Simulation summary

[LDA] Ru₂PtAl₃ in Cmmm, #65, (010) facet, 12.6 Å thick: E_vac − E_F = 5.03 eV
[HSE06] HfSi2C3 in Imm2, (100) surface, 8.0 Å film: average distance from each atom to its closest neighbor = 1.894 Å, z_max − z_min of the slab's atomic positions = 6.828 Å, shortest interatomic distance = 1.803 Å